Simulation summary

r2SCAN+rVV10 run on amorphous SiO2 with a methylated surface, used as a model of SiOCH, having 2.8 Si-CH3 and 1.4 OH per square nanometer, 1-hexene adsorbed, in-plane cell area 1.45 nm² (remark: not checked against measurements; one patch of a glass that a learned potential made; the slab may have a lower form) finished: adsorption energy for molecular (undissociated) adsorption, negative if favorable = -0.67 eV
ωB97M-V//r2SCAN+rVV10 run on a-Al2O3 (7.2 OH/nm²), MoO2Cl2 adsorbed on a full inhibitor layer of 1,3-diisopropylimidazol-2-ylidene (bound by IiPr → IiPr*; 0.9 per nm²), in-plane cell area 1.11 nm² (remark: not checked against measurements; one patch of a glass that a learned potential made; the slab has a lower form) finished: adsorption energy for molecular (undissociated) adsorption, negative if favorable = -1.73 eV